DFT results

DFT (PBEsol) run on ZnLaPtAu [R3m] finished: compression modulus = 101 GPa